Computed values

| Formula | Theory | Result |
|---|---|---|
| tin dioxide (110) on tetragonal barium titanate (110), coincidence cell 2 | r²SCAN+rVV10 with HSE06 band edges | VBM of SnO2 relative to BaTiO3 -0.542 eV; CBM of SnO2 relative to BaTiO3 -0.974 eV |
| tantalum disilicide (0001) on Cr5B3 (101) | r²SCAN+rVV10 | separation work 4.85 J/m²; minimum distance across the interface d_min 2.08 Å; CPD -0.207 eV |
| F-43m SiGe(110) on C2/m Ga2O3(100) | r²SCAN+rVV10 | separation work 0.892 J/m²; minimum distance across the interface d_min 1.69 Å; interface dipole (ID) 0.859 eV |
| NaRhO2 (10-14) on magnesium oxide (100) | r²SCAN+rVV10 | separation work 2.37 J/m²; minimum distance across the interface d_min 2.05 Å; interface dipole (ID) -0.302 eV |
| barium zinc fluoride (010) on cuprous oxide (110) | r²SCAN+rVV10 | minimum distance across the interface d_min 1.93 Å |
| beryllium fluoride (10-11) on zinc selenide (110) | r²SCAN+rVV10 with HSE06 band edges | VBM of BeF2 relative to ZnSe -6.32 eV; CBM of BeF2 relative to ZnSe 2.41 eV |
| Ca2PI (0001) on hexagonal silicon nitride (10-10) | r²SCAN+rVV10 | separation work 0.335 J/m²; minimum distance across the interface d_min 2.85 Å; interface dipole (ID) -1.87 eV |
| thallium (0001) on calcium oxide (001) | r²SCAN+rVV10 with HSE06 band edges | n-type barrier height 2.74 eV |
| 2D heterostructure cadmium bromide/tungsten sulfoselenide | r²SCAN+rVV10 with HSE06 band edges | CBM of CdBr2 relative to WSeS 0.481 eV |
| P-3m1 Rb2PtC2(10-10) on R-3 CaSnO3(10-14) | r²SCAN+rVV10 with HSE06 band edges | VBM of Rb2PtC2 relative to CaSnO3 4.67 eV; CBM of Rb2PtC2 relative to CaSnO3 1.35 eV |
| strontium tungstate (001) on germanium (100) | r²SCAN+rVV10 | separation work 0.644 J/m²; minimum distance across the interface d_min 2.03 Å; interface dipole (ID) -1.53 eV |
| Ni2Si on Si(111) | r²SCAN | interface energy 0.511 J/m² |
| Al0.6875Ga0.3125As0.875Sb0.125/In0.0625Al0.125Ga0.8125P heterostructure, coherently strained to (001)-oriented GaAs | HSE06+SOC | CBM of In0.0625Al0.125Ga0.8125P relative to Al0.6875Ga0.3125As0.875Sb0.125 -0.162 eV; VBM of Al0.6875Ga0.3125As0.875Sb0.125 relative to In0.0625Al0.125Ga0.8125P 0.254 eV; calculated E_g(Al0.6875Ga0.3125As0.875Sb0.125) 1.63 eV; calculated E_g(In0.0625Al0.125Ga0.8125P) 1.72 eV |
| magnesium sulfide (100) on aluminum nitride (11-20) | r²SCAN+rVV10 | separation work 2.44 J/m²; minimum distance across the interface d_min 2.08 Å; interface dipole (ID) -0.493 eV |
| Fd-3m C(100) on P-4m2 Ga2AsP(001) [zincblende (100)] | r²SCAN+rVV10 | separation work 3.58 J/m²; minimum distance across the interface d_min 1.89 Å |
| Sr4P2O (001) on RbLuO2 (0001) | r²SCAN+rVV10 with HSE06 band edges | VBM of Sr4P2O relative to RbLuO2 -1.14 eV; CBM of Sr4P2O relative to RbLuO2 -4.41 eV |